the AgSnMnTe3(001) surface in P21/m (d_slab = 9.3 Å) was studied in PBEsol, where its surface energy equals 0.23 J/m².